First-principles data

crystal, space group, system, functional, remark, result
titanium vanadium oxide TiV3O8, "Cmmm, orthorhombic", -, hybrid DFT (HSE06), -, maximum site-projected spin moment 0.837 μ_B
intermetallic NiAl, -, "(110)-cut slab, t ≈ 8 Å, outermost Al atoms replaced with Si", DFT (PBEsol), -, nearest-neighbor distance averaged over all atoms 2.410 angstrom; thickness between the outermost atoms 5.953 angstrom; nearest-neighbor distance between a substituted site and the rest of the film 2.382 angstrom
palladium nickel silicide PdNiSi, "P-62m, hexagonal", "(10-10) facet, 10.6 Å thick film", DFT (PBEsol), -, nearest-neighbor distance averaged over all atoms 2.329 angstrom; distance between the top and bottom atomic planes of the slab 9.181 angstrom; closest atom–atom distance 2.268 angstrom
MoO4S4W3, "Cm, monoclinic", -, PET-MAD-S 1.6+D3(BJ) (machine-learned potential), -, maximum zone-centre phonon frequency ω_max of the modelled cell 633.6 cm⁻¹; excess enthalpy over a mechanical mixture of Imm2 W3MoS8 and Imm2 W3MoO8 2.482 meV atom⁻¹
titanium niobium oxide TiNbO4, "I-4m2, tetragonal", -, DFT (PBEsol), -, maximum site-projected spin moment 0.305 μ_B
epsilon-Ag3Sn(100) surface, -, 9.5 Å thick film, PET-MAD-S 1.6 (machine-learned potential), -, specific surface energy 0.72 J m-2
CHf2N2Ti, "Imm2, orthorhombic", -, DFT (r2SCAN), -, electronic density of states near the Fermi level (within about 0.2 eV) 0.306 states/eV per atom
scandium gallium aluminum nitride Sc3Ga2AlN6, "Cm, monoclinic", "neutral Ga-site vacancy (site 2 of 2), calculated in a cell of 36 atoms", DFT (PBE), doubtful, total spin magnetic moment of the cell 2.99 μ_B
Sr, "Fm-3m, cubic", "substitutional La impurity, La doping level: 12.5%", DFT (PBEsol), doubtful, total spin magnetic moment of the cell 1.083 μ_B
zirconium nitride ZrN, "I4/mmm, tetragonal", "substitutional W impurity at the Zr site, 1-in-16 doping, with -0.75% equibiaxial strain parallel to (001)", PET-OMat-S (machine-learned potential), -, energy of substitution 3.81 eV
hafnium tungsten titanium oxide HfW2TiO8, "Cmmm, orthorhombic", "substitutional F impurity at the O site (next to 1 Hf and 2 W), site fraction 1/16", RPBE, doubtful: it includes the strain energy of another functional's geometry, energy of substitution -0.33 eV
lanthanum palladium silicide LaPd2Si2, "I4/mmm, tetragonal", -, DFT (PBE), -, electronic density of states near the Fermi level (within about 0.2 eV) 0.516 states/eV per atom
gallium aluminum indium phosphide GaAlInP3, "P3m1, trigonal", "(11-20) facet, 4.0 Å thick film", DFT (PBEsol), -, nearest-neighbor distance averaged over all atoms 2.326 angstrom; distance between the top and bottom atomic planes of the slab 2.705 angstrom; closest atom–atom distance 2.282 angstrom
GeSiTi(110) surface, "F222, orthorhombic", 4.3 Å thick film, DFT (PBE), -, specific surface energy 1.64 J m-2
Ca2NF, R-3m, "(11-20) surface, 3.5 Å film", SevenNet-0 (machine-learned potential), -, specific surface energy 0.76 J m-2
hexagonal-diamond Ge(11-20) surface, -, 8.1 Å thick hydrogen-passivated film, SCAN, doubtful: it includes the strain energy of another functional's geometry, excess energy per unit surface area vs. the bulk and free H2 molecules 0.373 J m-2